Calculated properties

Within MACE-MPA-0 (machine-learned potential), a neutral Cs vacancy (4-fold site) in Cs4NiAs2 [#166] (supercell size: 28 atoms, reference: pure elements) is found to have a formation energy of 1.02 eV.